DFT results

Calculations on a BaAgAsTe3(110) slab (P2_1/m) (3.9 Å slab) with TM (remark: doubtful: it includes the strain energy of another functional's geometry) yield a surface energy of 0.42 J/m2.

With r2SCAN, we obtain for a neutral bromine vacancy (V_Br) in BaO6Br2 (C2/c) (simulation box of 36 atoms) a net spin moment of the cell of 1 μB and a largest spin moment on one atom of 0.335 μB.

Calculations on Pt8CuAg (P4/m) with optB86b-vdW yield a volume of 15.2 Å³/atom.

Calculations on a thallium-on-tin substitution (Tl_Sn) (next to 1 Ge, 1 Si and 2 Sn) in SnGe2Si4 (P1) (substituted fraction x = 1/4) with HSE06 yield a substitution energy of 0.46 eV.

Calculations on Ga6NP4As (R3) with PBEsol yield a volume of 18.7 Å³/atom.

Calculations on a neutral carbon interstitial (C_i) in Pd7Au6Sn3 (P4/mmm) (32-atom supercell, referenced to the pure elements) with LDA (remark: doubtful: it includes the strain energy of another functional's geometry) yield a formation energy of 4.09 eV.

With optB88-vdW, we obtain for a FeIr2Rh(110) slab (Pmm2) (6.5 Å slab) (remark: not the ground state; doubtful: it includes the strain energy of another functional's geometry) a surface energy of 2.47 J/m2.

Calculations on the (110) surface of WCo2Al (P4/mmm) (5.7 Å film) with r2SCAN yield a work function of 4.76 eV.

Calculations on a NaZnAsO4(100) slab (I-4) (5.1 Å slab) with SevenNet-l3i5 (machine-learned potential) yield a surface energy of 0.35 J/m2.

With EV93, we obtain for AuGaSe2 (P4_2/m) a mean electronic relative permittivity of 4.399, a long-wavelength refractive index (mean over directions) of 2.097 and a birefringence (extraordinary less ordinary index) of 0.104.

Calculations on VPd5As (P4/mmm) with MGGAC yield a density of states within about 0.4 eV of the Fermi level of 0.425 states/eV per atom, a spin polarisation near the Fermi level of 48.06 % and a largest spin moment on one atom of 2.037 μB.

Calculations on a free-standing 2D crystal of VTe2H (R3m) (2 monolayers) with HSE06+D3 yield a cleavage energy of 0.36 J/m2.

With HSE06, we obtain for a potassium-on-lithium substitution (K_Li) in Rb2LiCdF6 (Fm-3m) (substituted fraction x = 1/4) a substitution energy of 0.99 eV.

With r2SCAN, we obtain for a gallium-on-silicon substitution (Ga_Si) in GeSiN2O (Cc) (25% Ga doping) a net spin moment of the cell of 0.999 μB and a largest spin moment on one atom of 0.269 μB.

Calculations on a La4SnSe3(100) slab (I4/mmm) (9.2 Å slab) with HSE06 (remark: doubtful) yield a density of states within about 0.2 eV of the Fermi level of 0.265 states/eV per atom.

With r2SCAN, we obtain for a zinc-on-bismuth substitution (Zn_Bi) in MgBi2O6 (P4_2/mnm) (substituted fraction x = 1/8) a calculated gap between filled and empty levels of 0.000 eV.

With r2SCAN+D3(BJ), we obtain for a neutral Se vacancy (site 1 of 2) in Hf2NbSe2Te4 (P3m1) (36-atom cell) a mean outward shift of the defect site's first shell of neighbours of 0.007 Å and a largest shift of a host atom of 0.028 Å.

Calculations on PtPdV6Si3Ge (Pm) with MS-PBEl (remark: doubtful: it includes the strain energy of another functional's geometry) yield an energy of mixing from PtPdV6Si4 and PtPdV6Ge4 in the Pm structure of 4.481 meV/atom.

With vdW-DF-C09, we obtain for a Ta3WC3(11-20) slab (R3m) (7.7 Å slab) a work function of 3.87 eV.

With SevenNet-l3i5 (machine-learned potential), we obtain for an orthorhombic perovskite YScO3(001) slab (10.8 Å slab) a surface energy of 1.28 J/m2.

With HSE06, we obtain for a neutral Mn vacancy (site 2 of 2) in Mn2FeTaO6 (R3) (40-atom cell) a calculated widest gap near the Fermi level of 1.976 eV, a calculated gap between filled and empty levels of 1.976 eV, a net spin moment of the cell of 23 μB and a largest spin moment on one atom of 4.342 μB.

With HSE06, we obtain for a (010) film of Ba4Ag2N (about 12 Å thick (on the ordered crystal's own axes), with Sr for the outermost Ba) a density of states within about 0.2 eV of the Fermi level of 0.679 states/eV per atom.

Calculations on Li2IrCl6 (R-3) with r2SCAN+rVV10 yield a magnetic moment of 0.11 μB/atom.

Calculations on HfTi4N5 (Immm) with PET-OMat-S (machine-learned potential) yield a formation energy of -1.78 eV/atom.

With PBEsol+DMFT, we obtain for Co6AlGe (P4/mmm) a largest lasting moment of a d shell in the paramagnet of 1.635 μB and a largest instantaneous moment of a d shell of 1.872 μB.

Calculations on a neutral zinc vacancy (V_Zn) (next to 1 Al and 1 Zn) in Sr3Zn3Al (P-1) (simulation box of 28 atoms) with r2SCAN yield a density of states within about 0.4 eV of the Fermi level of 0.677 states/eV per atom.

With PBEsol, we obtain for an Au5Zn4Al(110) slab (P4/mmm) (4.5 Å slab) a work function of 4.74 eV.

With PBEsol, we obtain for a neutral magnesium vacancy (V_Mg) in Mg6SiO8 (Fm-3m) (60-atom supercell, referenced to the pure elements) a formation energy of 8.62 eV.

Calculations on Zr6C2N3O (C2/m) with r2SCAN yield a density of states within about 0.4 eV of the Fermi level of 0.261 states/eV per atom, a shear modulus (Hill average) of 155.9 GPa, a Young's modulus (Hill average) of 383.6 GPa, an energy of mixing from Zr6C5O and Zr6N5O in the C2/m structure of -39.34 meV/atom, a Poisson's ratio (Hill average) of 0.231 and a longitudinal speed of sound in a polycrystal of 7.971 km/s.

With HISS, we obtain for the (11-20) surface of NaO (P63/mmc) (7.4 Å film) a calculated band gap of 3.62 eV.

With PBEsol, we obtain for Y2PtCu4Ga3 (P-4m2) a density of states within about 0.4 eV of the Fermi level of 0.538 states/eV per atom.

Calculations on Sc2Al3InTe8 (C2/m) with PBEsol yield a volume of 29.4 Å³/atom.